DFT-LDA gives CaTiO₃ perovskite ((001) film clamped to the lattice of SrRuO3, space group Pmn21, pseudocubic axes a ≤ b) (remark: the same calculation in PBEsol on the r2SCAN+rVV10 structure missed its lab check) a high-frequency dielectric constant along a of 5.83, an ion-clamped dielectric constant along b of 5.83 and a high-frequency dielectric constant along c of 6.13.
DFT (PBEsol) predicts that perovskite SrTiO₃ with 2 Y substituting for Sr and 1 Sr vacancy per 4 formula units (unstressed, most stable arrangement identified, Pm space group, pseudo-cubic notation with a ≤ b ≤ c) (remark: the same calculation in PBEsol on the r2SCAN+rVV10 structure missed its lab check) has a high-frequency dielectric constant along a of 5.76, an ion-clamped dielectric constant along b of 5.83 and a high-frequency dielectric constant along c of 6.14.
DFT (PBEsol) gives perovskite SrSnO3 ((001) film at -1% biaxial strain, space group P21/m, pseudocubic axes a ≤ b) (remark: the same calculation in PBEsol on the r2SCAN+rVV10 structure missed its lab check) a high-frequency dielectric constant along a of 4.43, an ion-clamped dielectric constant along b of 4.42 and a high-frequency dielectric constant along c of 4.48.
DFT-LDA gives perovskite SrTiO3 with 1 Sc for Ti and 1 Nb for Ti in 4 formula units (lowest arrangement found, stress-free, space group P1, pseudocubic axes a ≤ b ≤ c) (remark: the same calculation in PBEsol on the r2SCAN+rVV10 structure missed its lab check) a high-frequency dielectric constant along a of 5.59, an ion-clamped dielectric constant along b of 5.60 and a high-frequency dielectric constant along c of 5.63.
DFT (PBEsol) gives rutile-structured TiO₂ ((110) film at -0.5% biaxial strain, space group Imma, the ideal rutile cell's axes a ≤ b) (remark: the same calculation in PBEsol on the r2SCAN+rVV10 structure missed its lab check; its symmetry isn't settled) a high-frequency dielectric constant along a of 7.25, an ion-clamped dielectric constant along b of 7.25 and a high-frequency dielectric constant along c of 8.75.
DFT (PBEsol) predicts that perovskite SrTiO₃ with 2 Gd substituting for Sr and 1 Sr vacancy per 4 formula units (unstressed, most stable arrangement identified, Pm space group, pseudo-cubic notation with a ≤ b ≤ c) (remark: the same calculation in PBEsol on the r2SCAN+rVV10 structure missed its lab check) has a high-frequency dielectric constant along a of 5.84, an ion-clamped dielectric constant along b of 5.89 and a high-frequency dielectric constant along c of 6.18.
DFT-LDA predicts that a rocksalt-structured MgO/CaO superlattice with (001) interfaces (2/2 cation-plane stacking, stress-free, P4/nmm, pseudocubic a ≤ b) (remark: the same calculation in PBEsol on the r2SCAN+rVV10 structure missed its lab check) has a high-frequency dielectric constant along a of 3.66, an ion-clamped dielectric constant along b of 3.66 and a high-frequency dielectric constant along c of 3.55.
DFT (PBEsol) gives a coherent, periodic (110) multilayer of perovskite-phase SrTiO₃ and CaTiO₃ (1/1 cation-plane stacking, stress-free, P42mc, pseudocubic a ≤ b) (remark: the same calculation in PBEsol on the r2SCAN+rVV10 structure missed its lab check) a high-frequency dielectric constant along a of 6.05, an ion-clamped dielectric constant along b of 6.05 and a high-frequency dielectric constant along c of 5.56.
PBEsol on r²SCAN+rVV10 geometries predicts that perovskite BaTiO3 ((110) film at -2% biaxial strain, space group Amm2, pseudocubic axes a ≤ b) (remark: this method missed its lab check) has a high-frequency dielectric constant along a of 5.97, an ion-clamped dielectric constant along b of 5.97 and a high-frequency dielectric constant along c of 6.40.
PBEsol on r²SCAN+rVV10 geometries gives anatase TiO2 with 1 Gd for Ti and 1 interstitial H in 8 formula units (lowest arrangement found, stress-free, space group P1, the ideal anatase cell's axes a ≤ b) (remark: this method missed its lab check) a high-frequency dielectric constant along a of 5.90, an ion-clamped dielectric constant along b of 6.23 and a high-frequency dielectric constant along c of 5.65.
DFT-LDA gives a perovskite cell of 4 SrTiO₃ units with 1 of its strontium atoms replaced by barium ((001) film at -2% biaxial strain, space group Cmm2, pseudocubic axes a ≤ b) (remark: the same calculation in PBEsol on the r2SCAN+rVV10 structure missed its lab check; for one orientation of the dopants) a high-frequency dielectric constant along a of 6.36, an ion-clamped dielectric constant along b of 6.31 and a high-frequency dielectric constant along c of 5.81.
DFT (PBEsol) gives a rocksalt-structured MgO/BeO superlattice with (110) interfaces (7 and 1 cation planes in turn, stress-free, space group Pm, pseudocubic axes a ≤ b) (remark: the same calculation in PBEsol on the r2SCAN+rVV10 structure missed its lab check) a high-frequency dielectric constant along a of 3.17, an ion-clamped dielectric constant along b of 3.17 and a high-frequency dielectric constant along c of 3.17.